Simulation summary

r2SCAN meta-GGA run on La8Ge5As (I-4), neutral As-on-Ge antisite (site 1 of 2), 28-atom cell, from the pure elements finished: formation energy = -1.32 eV
WC run on MoMn2Ga (P4/mmm), (110) surface, 8.4 Å film (remark: doubtful) finished: density of states within about 0.2 eV of the Fermi level = 1.274 states/eV per atom, spin polarisation near the Fermi level = 4.43 %, largest spin moment on one atom = 2.908 μB
SevenNet-0+D3(BJ) (machine-learned potential) run on LuYO3 (R3c, #161) finished: lowest optical phonon at the zone centre (negative if imaginary) = 119.2 cm⁻¹
mTASK run on MnB3 (C2/m, #12) finished: calculated band gap = 0.00 eV
r2SCAN0 run on La2S2Po (P-3m1), Sb substituting for Po, 1 in 6 (remark: doubtful: a hybrid seldom loses a moment, so this one has probably kept a false state from its start) finished: calculated widest gap near the Fermi level = 2.085 eV, calculated gap between filled and empty levels = 0.000 eV, net spin moment of the cell = 0.000 μB, largest spin moment on one atom = 0.000 μB
r2SCAN meta-GGA run on CuAg2Mg (I-4m2, #119), (100) face, t_film = 3.9 Å (remark: doubtful) finished: work function = 3.99 eV
optPBE-vdW run on ordered Ga0.8Al0.2P0.6Sb0.4 (Cm, #8), (010) face, t_film = 6.1 Å finished: calculated smallest direct gap = 0.635 eV
r2SCAN meta-GGA run on Hg2STe (I-42d) finished: formation energy = -0.20 eV per atom
DFT (PBEsol) run on SnAu2BaSb (I-4m2, #119), (100) face, t_film = 7.1 Å finished: density of states within about 0.2 eV of the Fermi level = 0.537 states/eV per atom
r2SCAN+SOC run on CuPdV3 (I4mm, #107), (110) face, t_film = 8.5 Å finished: density of states within about 0.2 eV of the Fermi level = 0.949 states/eV per atom
Hartree-Fock run on cubic zirconium vanadate (Pa-3, #205), Hf_{V}, 1-in-8 replacement finished: calculated gap between filled and empty levels = 6.264 eV
r2SCAN meta-GGA run on Ti3C2O (C2/m, #12), Sn_{Ti} (site 1 of 2), 1-in-18 replacement finished: lattice constant a = 5.305 Å, lattice constant b = 9.194 Å, lattice constant c = 5.322 Å, mean distance from the doped site to its 6 nearest neighbours = 2.213 Å, change in volume per atom = 1.875 %
rev-vdW-DF2 run on LuSb5TeO12 (P1, #1) finished: electron effective mass = 1.38 electron masses
HSE06@PBE run on ZrHf2Se6 (C2/m, #12) finished: calculated band gap = 1.22 eV
HSE06 hybrid DFT run on BaPb3Se3S (I4/mmm) finished: density = 6.998 g/cm³, mean distance to the nearest neighbour = 3.040 Å, lattice constant a = 6.266 Å, lattice constant c = 24.85 Å, mean distance from S to its 6 nearest neighbours = 3.105 Å, mean distance from Se to its 6 nearest neighbours = 3.131 Å
N12 run on VNbSi (Pnma, #62), (001) face, t_film = 7.9 Å (remark: doubtful: it includes the strain energy of another functional's geometry) finished: surface energy = 3.20 J/m²
optB86b-vdW run on Y6Zn5Sn (C2/m), In substituting for Zn (site 2 of 3), 1 in 10 (remark: doubtful: it includes the strain energy of another functional's geometry) finished: substitution energy = -0.33 eV
SG4 run on Ca2Zn4InGa3 (P-4m2) finished: density of states within about 0.4 eV of the Fermi level = 0.332 states/eV per atom
MS-PBEl run on BeSrSbH (P3m1, #156), (11-20) face, t_film = 8.4 Å finished: electron affinity = 2.81 eV
r2SCAN+rVV10 run on Nb2CSe2 (P-3m1, #164) finished: lattice constant a = 3.323 Å, lattice constant c = 9.087 Å
HSE06 hybrid DFT run on Sr3Ti2SnO9 (P-3m1), neutral Sr vacancy (site 1 of 2), 30-atom cell (remark: doubtful: the moment doesn't fit the electron count, so bands are partly filled on this k-mesh) finished: calculated widest gap near the Fermi level = 2.844 eV, calculated gap between filled and empty levels = 0.000 eV, net spin moment of the cell = 1.5 μB, largest spin moment on one atom = 0.425 μB
vdW-DF2 run on GaCuAuSc (F-43m, #216) finished: density of states within about 0.4 eV of the Fermi level = 0.444 states/eV per atom
r2SCAN meta-GGA run on Al5Ga2Ag (C2/m, #12), Pt_{Ag}, 1-in-4 replacement finished: density of states within about 0.4 eV of the Fermi level = 0.325 states/eV per atom
r2SCAN+D3(BJ)+SOC run on In7P4Sb3 (P1, #1), V_{Sb}⁰ (site 1 of 3), 28-site supercell, all Δμ = 0 relative to the elemental phases (remark: doubtful: it includes the strain energy of another functional's geometry) finished: formation energy = 2.38 eV
DFT-LDA run on CuGe2As3 (Imm2), (100) surface, 7.9 Å film finished: calculated band gap = 0.00 eV
DFT (PBEsol) run on Ni5MgP2 (Immm, #71) (remark: without LO-TO splitting) finished: highest zone-center phonon = 473 cm⁻¹
r2SCAN meta-GGA run on Ag2Pt3 (P1, #1), V_{Ag}⁰ (site 3 of 4), 30-atom host supercell, Pt-rich regime finished: formation energy = 1.14 eV
mBEEF run on Ni2Co3Si5 (P4/mmm, #123), (110) face, t_film = 7.9 Å (remark: doubtful: it includes the strain energy of another functional's geometry) finished: surface energy = 0.91 J/m²
optB88-vdW run on α-ruthenium(III) iodide (R-3, #148), nanosheet, 2 monolayers finished: cleavage energy = 0.32 J/m²
SOGGA run on BiSnCu2 (P-3m1, #164), (10-10) face, t_film = 3.7 Å (remark: doubtful: it includes the strain energy of another functional's geometry) finished: surface energy = 0.66 J/m²
HSE06 hybrid DFT run on Sr2Ni2As2N (C2/m) (remark: doubtful: it includes the strain energy of another functional's geometry) finished: formation energy = -0.61 eV per atom
DFT (PBEsol) run on Zn9Pt2Y3 (C2/m, #12), V_{Zn}⁰ (8-fold site), 28-site supercell, all Δμ = 0 relative to the elemental phases (remark: doubtful: it relaxed to a cell whose proportions differ from the given one's by over 8%) finished: formation energy = 1.42 eV